First-principles data

Crystal	System	Theory	Equilibrium length of the product's newly created Al-N bond [Å]
(0001) surface of β-Si3N4 covered with NH2 (6.0 nm⁻²) and NH (6.0 nm⁻²)	reaction N-H* + AlBr3 → N-AlBr2* + HBr (first ligand exchange), lateral cell size 1.50 nm²	r2SCAN+rVV10	1.83